According to r2SCAN, Sc8RhPd2 (space group C2/m) has a 3d-projected local density of states at the Fermi level per eV per scandium atom of 0.86, a 4d-projected local density of states at the Fermi level per eV per rhodium atom of 0.13 and a 4d-projected local density of states at the Fermi level per eV per palladium atom of 0.12.
According to r2SCAN, VPd₂Pt₈ (space group C2/m) has a site-projected magnetic moment of V of -0.60 Bohr magnetons and a site-projected magnetic moment of Pd of 0.06 Bohr magnetons.
At the r2SCAN level, InSn3 (space group P21/m) shows an absorptive part of the interband relative permittivity at 3 eV of 9.2 and an absorptive part of the interband relative permittivity at 5 eV of 2.3.
At the r2SCAN level, HfPd2Bi (space group P4/mmm) (remark: metallic, and in good metals electrons carry most of the heat) shows a ratio of bulk modulus to shear modulus of 3.58, a compressional wave velocity of 3.60 km s⁻¹, a speed of sound (transverse waves) of 1.62 km s⁻¹, a vm of 1.83 km s⁻¹, a θ_Debye of 202 K and a theoretical minimum κL of 0.52 W m-1 K-1.